Crystal  System  Functional  Remark  Result
hydroxylated α-Al2O3(0001), with 15.3 bridging OH per nm²  reaction OH* + N2H4 → NHNH2* + H2O (surface group's replacement), 1.37 nm² cell  r²SCAN+rVV10  the product isn't quite the equation's  new Al-N bond length in the product 1.79 Å
InN(112̄0) clean surface  reaction Al(CH3)3(g) → Al(CH3)2* + CH3* (dissociative adsorption; Al(CH3)2 goes to the N atom and CH3 to the In atom) at two bonded surface atoms (bare In and bare N), 1.40 nm² supercell  r²SCAN+rVV10  -  length of the newly formed Al-N bond in the product 1.81 Å; length of the newly formed C-In bond in the product 2.17 Å